Cd4 Hg3 Mg1 S8 in P3m1, no. 156 / DSH / calculated widest gap near the Fermi level: 1.736 eV / calculated gap between filled and empty levels: 1.736 eV
ScNiF5 in C2/c / DFT-HSE06 (remark: not the ground state) / calculated widest gap near the Fermi level: 6.054 eV / calculated gap between filled and empty levels: 6.054 eV / largest spin moment on one atom: 1.801 μB
O1 Zn1 in I4cm, no. 108 / DD-r²SCANH / calculated widest gap near the Fermi level: 3.650 eV / calculated gap between filled and empty levels: 3.650 eV; vs measured: O1 Zn1 (wurtzite, P63mc): band gap = 3.2 eV
ordered In0.75Al0.25Sb in Pm, no. 6, neutral In-on-Al antisite defect, periodic cell with 32 atoms / HSEsol / calculated widest gap near the Fermi level: 0.643 eV / calculated gap between filled and empty levels: 0.643 eV